Crystal; System; Functional; Remark; Gallium-71 quadrupolar coupling C_Q [MHz]
amorphous InGaZnO4 of low density (4.75 g/cm³); "Ga atom (bonded to 4 O; 3.09 Å from the defect) at an O vacancy holding two H (charge +2; as one H on metal and a hydroxyl; the missing O was bonded to 1 In, 1 Ga and 1 Zn; nearest metals Ga at 1.8 Å, In at 2.1 Å, Zn at 2.6 Å, Ga at 3.1 Å and Zn at 3.8 Å)"; HSE06 on r2SCAN geometries; "such values missed their lab check; a learned potential made the glass"; 12.6